Simulation summary

GGA-PBE predicts that ZrSiC2 (P63mc) has a calculated minimum direct band gap of 0.709 eV.
GGA-PBEsol predicts that TiSiN2O (#9) (4 GPa) has a mean atomic volume of 13.4 Å^3/atom.
PBE0@PBE gives HfSnSe4 (#82) a calculated minimum direct band gap of 2.742 eV.
MACE-MPA-0 (machine-learned potential) predicts that SiGe (P63/mmc) has a Hill shear modulus of 21.51 GPa, a VRH-averaged elastic modulus E of 59.01 GPa and a ΔE (vs. I-4m2 phase) of 343.8 meV per atom.